- AlN(0001) surface with three quarters of its outermost Al atoms capped by OH and the remainder by H2O, etch step *Al + *OH + HF(g) + NH3(g) → *Al-F + H2O(g) + NH3(g) (HF turning OH into H2O, with NH3 as the proton's relay), in-plane cell area of 1.00 nm²: HSE06-D3(BJ)//r2SCAN+rVV10 (remark: not checked against measurements; a better way to the gas may need less; other bonds change too; the polar slab has an unscreened field; the surface is metastable, as it has a lower form) total desorption energy of the two gaseous products 1.28 eV
- amorphous SiO2 with 4.1 Si-CH3 per nm², etch step (*O)2Si(CH3)2 + HF(g) + NH3(g) → (*O)2SiF(CH3) + CH4(g) + NH3(g) (HF replacing CH3, with NH3 as the proton's relay), at the Si that starts bonded to O at 1.64, O at 1.65, C at 1.84 and C at 1.85 Å, whose 1.84 Å bond breaks, 1.45 nm² cell: RPBE//r2SCAN+rVV10 (remark: not checked against measurements; a better way to the gas may need less; may include the release of crowding strain; one patch of a glass that a learned potential made; one site of one small amorphous model) total desorption energy of the two gaseous products -0.12 eV
- hydroxylated α-Al2O3(0001) surface (15.3 bridging OH/nm²), etch step *Al + *OH + HF(g) + NH3(g) → *Al-F + H2O(g) + NH3(g) (HF turning OH into H2O, with NH3 as the proton's relay), cell area 1.37 nm²: rev-vdW-DF2//r2SCAN+rVV10 (remark: not checked against measurements; a better way to the gas may need less; a surface atom is also pulled from its site) total desorption energy of both gaseous products 1.44 eV
- mono-H-terminated Si(111), one H per top-layer Si, etch step (*Si)SiF3 + HF(g) + H2O(g) → *SiH + H2O(g) + SiF4(g) (HF breaking the last Si-Si back bond, with H2O as the proton's relay; once the site has reacted with 2 HF), cell area 1.15 nm²: rev-vdW-DF2//r2SCAN+rVV10 (remark: not checked against measurements; a better way to the gas may need less; the product probably lies well above its usual form) total desorption energy of both gaseous products 0.46 eV